First-principles data

| compound | space group | method | elastic constant C33 [GPa] | elastic constant C44 [GPa] | elastic constant C66 [GPa] |
|---|---|---|---|---|---|
| rock-salt chromium(III) nitride | Fm-3m | HSE06 hybrid DFT | 636 | 178 | 178 |
| mullite-type Bi<sub>2</sub>Ga<sub>4</sub>O<sub>9</sub> | - | r2SCAN+D3 | 226 | 69.4 | 78.7 |